compound	space group	case	functional	average screening contribution to the O 1s shift [eV]
SiO2	Im-3m	element: O	DFT-r2SCAN	3.83